Computed values

Al$_4$NP$_3$ (11$\bar{2}$0) (R3m), thickness t = 7.4 Å
functional: r2SCAN
E$_{surf}$: 0.6 J m⁻²

epsilon-Ni$_3$N (11$\bar{2}$0), thickness t = 11.4 Å
functional: r2SCAN
E$_{surf}$: 2.0 J m⁻²

Ni$_5$Cu (11$\bar{2}$0) (P$\bar{6}$m2), thickness t = 4.9 Å
functional: PBEsol
E$_{surf}$: 2.6 J m⁻²

ordered Hg$_{0.6}$Zn$_{0.4}$Te (100) (I$\bar{4}$m2), thickness t = 4.5 Å
functional: PBEsol
E$_{surf}$: 0.2 J m⁻²

Pt$_6$Ag$_5$ (100) (C2/m), thickness t = 22.1 Å
functional: r2SCAN+SOC
remark: doubtful: it includes the strain energy of another functional's geometry
E$_{surf}$: 1.8 J m⁻²

TaNb2Ge6 (C222), (001) surface, 13.5 Å film
functional: HSE06
remark: doubtful: it includes the strain energy of another functional's geometry
E$_{surf}$: 2.0 J m⁻²

Fr$_2$TeS$_2$ (110) (Cmc2$_1$), thickness t = 6.4 Å
functional: HSE06
E$_{surf}$: 0.1 J m⁻²

InAl$_2$As$_3$ (010) (Cc), thickness t = 18.5 Å
functional: AM05
remark: doubtful: it includes the strain energy of another functional's geometry
E$_{surf}$: 0.6 J m⁻²

Ti5Rh4Pt (P4/mmm), (110) surface, 8.2 Å film
functional: HSEsol
remark: doubtful: it includes the strain energy of another functional's geometry
E$_{surf}$: 2.3 J m⁻²

Cs$_2$BiF$_6$ (10$\bar{1}$0) (P$\bar{3}$m1), thickness t = 22.4 Å
functional: HISS
remark: doubtful: it includes the strain energy of another functional's geometry
E$_{surf}$: 0.1 J m⁻²

BaAuGe (11$\bar{2}$0) (P$\bar{6}$m2), thickness t = 6.7 Å
functional: r2SCAN+SOC
remark: doubtful: it includes the strain energy of another functional's geometry
E$_{surf}$: 0.8 J m⁻²

Mo$_4$Cr$_3$ (100) (I4/mmm), thickness t = 7.5 Å
functional: HSE06
remark: doubtful: it includes the strain energy of another functional's geometry
E$_{surf}$: 3.5 J m⁻²

ZnMoN$_2$ (11$\bar{2}$0) (P6$_3$mc), thickness t = 4.3 Å
functional: PBEsol
E$_{surf}$: 2.2 J m⁻²

Ti$_5$VRh$_6$ (001) (Immm), thickness t = 12.1 Å
functional: r2SCAN+D3(BJ)
E$_{surf}$: 2.8 J m⁻²

aragonite CaCO$_3$ (001) (Pnma), thickness t = 15.9 Å
functional: PBEsol
E$_{surf}$: 0.6 J m⁻²
lab value: CaCO3 (R-3c): surface energy 0.23 J/m² (single crystal, 298 K)

Co$_2$CuAl$_3$ (101) (P4/mmm), thickness t = 8.1 Å
functional: PBEsol
E$_{surf}$: 2.6 J m⁻²

IrCo2Ni (P-6m2), (11-20) surface, 5.2 Å film
functional: HSE06
remark: doubtful: it includes the strain energy of another functional's geometry
E$_{surf}$: 2.0 J m⁻²

Ti$_6$GaC (11$\bar{2}$0) (R$\bar{3}$), thickness t = 11.6 Å
functional: HSE06
remark: doubtful: it includes the strain energy of another functional's geometry
E$_{surf}$: 2.2 J m⁻²

IrPtSi (F-43m), (110) surface, 9.9 Å film
functional: HISS+SOC
remark: doubtful: it includes the strain energy of another functional's geometry
E$_{surf}$: 2.4 J m⁻²

PbSnS$_2$ (100) (Pmmn), thickness t = 6.2 Å
functional: HSE06
remark: doubtful: it includes the strain energy of another functional's geometry
E$_{surf}$: 0.5 J m⁻²

Cu$_2$HgSiSSe$_3$ (010) (Cm), thickness t = 12.0 Å
functional: PBEsol+U
remark: doubtful: it includes the strain energy of another functional's geometry
E$_{surf}$: 0.5 J m⁻²

Hf4GePN2 (P-6m2), (11-20) surface, 4.9 Å film
functional: PBEsol
E$_{surf}$: 2.0 J m⁻²

KCaSbI6 (P312), (11-20) surface, 15.7 Å film
functional: PBEsol
E$_{surf}$: 0.2 J m⁻²

CsHg$_2$GaSe$_4$ (001) (I222), thickness t = 13.7 Å
functional: PBEsol
E$_{surf}$: 0.1 J m⁻²